Calculated properties

Within r2SCAN, an O vacancy near the interface of amorphous Al2O3 on amorphous InGa3Zn2O8 (5.2 Å into the amorphous Al2O3 from interface 1) (remark: one site in one model; one charge is only metastable; the same calculation in HSE06 missed its lab check) is found to have a thermodynamic charge-state transition energy (+1/0) measured from the valence band top of amorphous InGa3Zn2O8 of 2.81 eV.

W_Hf near the a-HfO2/a-InGa3Zn2O8 interface (0.6 Å from interface 2 in a-HfO2, coordinated by 6 O) was studied in HISS (remark: one site in one model; the same calculation in HSE06 missed its lab check), where its thermodynamic charge-state transition energy (+2/+1) measured from the valence band top of amorphous InGa3Zn2O8 equals 3.09 eV.